First-principles data

ordered Cd0.75Mg0.25S0.75Se0.25 [Amm2, no. 38] by DFT-PBEsol -> formation enthalpy -0.8 eV atom⁻¹
NiPt4Co2Fe [P2/m, no. 10], -0.5% equibiaxial strain in (100) by PET-OMat-S (machine-learned potential) -> V/N 13 Å^3/atom